Computed values

A (100)-oriented surface of intermetallic La3Ir (Pnma) (3.7 Å thick layer) was studied in r2SCAN, where its vacuum work function equals 2.5 eV.

The point defect P_{Te} in indium bismuth telluride (InBiTe) (Pnma) (1 in every 8 substituted) was studied in PBEsol (remark: doubtful: it relaxed to a cell whose proportions differ from the given one's by over 8%), where its calculated maximum gap around the Fermi energy equals 0.272 eV and its calculated HOMO-LUMO gap equals 0.000 eV.